Simulation summary

GFN1-xTB (tight binding) predicts that Ga2AlAs3 (space group Cm) has a total energy with respect to the Cm configuration with 44% unlike-atom pairs of 4.869 meV/atom.

DFT (PBE) gives Cd2SSe (space group Cm) a total energy with respect to the Cm configuration with 44% unlike-atom pairs of 1.245 meV/atom.

r2SCAN meta-GGA predicts that SnSi2Ge3 (space group Cm) (Cm order with 50% unlike pairs) (remark: doubtful: it includes the strain energy of another functional's geometry) has a total energy with respect to the Cm configuration with 44% unlike-atom pairs of -13.65 meV/atom.